Computed values

crystal; symmetry; theory; remark; net moment [μB/atom]
Fe4SrC3; P4/mmm, #123; DFT-PBEsol; the magnetic order is undecided; 0.00
Pt2TiGe; P63/mmc; DFT (r2SCAN); -; 0.00
SrCuAsF7; P-1; r2SCAN+rVV10; the magnetic order is undecided; 0.10
Ga2VO4; Imma; r2SCAN+U; -; 0.00
CrTa17N9; Cm; DFT (r2SCAN); -; 0.00
AlGaO3; R3c, #161; r2SCANh; -; 0.00
BiBa2NaO; P4/mmm, #123; r2SCAN+rVV10; -; 0.00
α-BiB3O6; C2; DFT (r2SCAN); -; 0.00
Ag2PtMoTe6; P-1; r2SCAN+rVV10; -; 0.00
Mn3BeO4; P-43m, #215; r2SCAN+U; -; 0.00
CrMnAlC; Pmma; DFT (r2SCAN); -; 0.00
rhombohedral perovskite CuLaO3; -; r2SCAN+U; -; 0.00
RhMn2Ti; P4/mmm, #123; DFT (r2SCAN); -; 0.17
Y5B2; P-6m2, #187; DFT (r2SCAN); the magnetic order is undecided; 0.05
Mn2SiO5; Pnnm, #58; r2SCAN+U; -; 0.00
HfZr2C; P-31m; DFT (r2SCAN); -; 0.00